Calculated properties

Within GFN1-xTB (tight binding), Cu₂BeCl₄ [I4̄2m, no. 121] (remark: without LO-TO splitting) is found to have a maximum zone-center phonon frequency (no LO-TO splitting) of 550 cm^-1.
Within rVV10, AlSeH [P1, no. 1] is found to have a density of 2.747 g cm⁻³, a mean nearest-neighbour distance of 1.907 angstrom, a unit cell dimension a of 3.803 angstrom, a lattice parameter b of 3.804 angstrom, a cell parameter along the c axis of 10.32 angstrom and a mean distance between the aluminum site and the 4 closest atoms of 2.510 angstrom.